Simulation summary

Calculations on Hg substituting for Si in 4H-silicon carbide [P6₃mc, hexagonal] (4H polytype, charge +1, spin 3/2, on the hexagonal site of Si, about C3v symmetry, nucleus: Hg with 4 C at 2.18 to 2.19 Å, part of the defect, 2.18 Å from the atom with the most spin) with HSE06 (remark: the isotropic part lacks core polarization) yield an isotropic hyperfine constant a_iso of mercury-199 of -1130 MHz and an anisotropic ¹⁹⁹Hg hyperfine constant b (A∥ = a + 2b) of 1.15 MHz. With r2SCAN on HSE06 geometries, we obtain for Hg substituting for Si in zinc blende SiGe (an ordered alloy, charge -1, spin 1/2, about Cs symmetry, nucleus: Hg with 4 Ge at 2.50 to 2.63 Å, part of the defect, 2.63 Å from the atom with the most spin) (remark: sensitive to the k-mesh; the isotropic part lacks core polarization) an isotropic hyperfine constant a_iso of mercury-199 of -372 MHz and an anisotropic ¹⁹⁹Hg hyperfine constant b (A∥ = a + 2b) of 126 MHz. With HSE06, we obtain for a substitutional Hg atom in germanium (Ge) (at the measured lattice, charge -1, spin 1/2, about Cs symmetry, nucleus: Hg with 4 Ge at 2.50 to 2.59 Å, part of the defect, 2.59 Å from the atom with the most spin) (remark: probably depends on the cell's size; sensitive to the k-mesh; the isotropic part lacks core polarization) an isotropic hyperfine constant a_iso of mercury-199 of -336 MHz and an anisotropic ¹⁹⁹Hg hyperfine constant b (A∥ = a + 2b) of 120 MHz.